Task: estimate the r2SCAN meta-GGA result for a Ti_Mg (q = 0) center in geikielite (MgTiO3) (space group No. 148) (supercell of 40 atoms).
Answer: net spin magnetic moment per cell 2 μB and highest spin moment of any atom 0.730 μB

Task: estimate the DFT (PBE) result for a P_O center (site 1 of 6) in ordered Ga0.5Al1.5O3 (space group No. 8) (site fraction 1/18).
Answer: net spin magnetic moment per cell 1 μB and highest spin moment of any atom 0.276 μB

Task: estimate the r2SCAN+rVV10 result for a Va_Cd (q = 0) center (site 4 of 6) in Cd6SSe5 (space group No. 8) (supercell of 24 atoms) (remark: doubtful: the moment doesn't fit the electron count, so bands are partly filled on this k-mesh).
Answer: net spin magnetic moment per cell 1.462 μB and highest spin moment of any atom 0.238 μB

Q: What does DFT (PBE) give for a Va_Ga (q = 0) center in GaAlBAs3 (space group No. 156) (supercell of 24 atoms) (remark: doubtful: the moment doesn't fit the electron count, so bands are partly filled on this k-mesh)?
A: The net spin magnetic moment per cell is 0.813 μB and the highest spin moment of any atom is 0.186 μB.

Task: estimate the r2SCAN+rVV10 result for a Fe_Mo center (site 2 of 4) in ordered MoS0.75Se0.5Te0.75 (space group No. 156) (site fraction 1/12) (remark: doubtful: the moment doesn't fit the electron count, so bands are partly filled on this k-mesh).
Answer: net spin magnetic moment per cell 1.843 μB and highest spin moment of any atom 2.068 μB

Task: estimate the DFT (PBE) result for a Va_In (q = 0) center (next to 2 N and 2 P) in In3AlNP3 (space group No. 38) (supercell of 32 atoms) (remark: doubtful: the moment doesn't fit the electron count, so bands are partly filled on this k-mesh).
Answer: net spin magnetic moment per cell 1.389 μB and highest spin moment of any atom 0.437 μB

Task: estimate the SCAN result for a neutral Li vacancy (site 1 of 2) in Li2ZrTeO6 (space group R3) (40-atom cell).
Answer: net spin magnetic moment per cell 1 μB and highest spin moment of any atom 0.113 μB

Q: What does r2SCAN meta-GGA give for a Cd_Al center (site 2 of 2) in ScInAl4N6 (space group No. 8) (x_Cd = 25%)?
A: The net spin magnetic moment per cell is 1 μB and the highest spin moment of any atom is 0.207 μB.

Task: estimate the HSE06 hybrid DFT result for an Ag_Hg center (site 1 of 2) in CdHg2Se3 (space group No. 156) (site fraction 1/8) (remark: doubtful).
Answer: net spin magnetic moment per cell 0.000 μB and highest spin moment of any atom 0.000 μB

Task: estimate the DFT (PBEsol) result for a Mn_Sc center (site 3 of 3) in Sc5InN6 (space group No. 164) (site fraction 1/15).
Answer: net spin magnetic moment per cell 2 μB and highest spin moment of any atom 2.274 μB

Q: What does DFT (PBE) give for a Va_Sn (q = 0) center in Cd2SnO4 (space group No. 227) (supercell of 28 atoms)?
A: The net spin magnetic moment per cell is 4 μB and the highest spin moment of any atom is 0.795 μB.

Q: What does LAK give for a Va_Bi (q = 0) center in rhombohedral BiFeO3 (space group No. 161) (supercell of 30 atoms)?
A: The net spin magnetic moment per cell is 1 μB and the highest spin moment of any atom is 4.015 μB.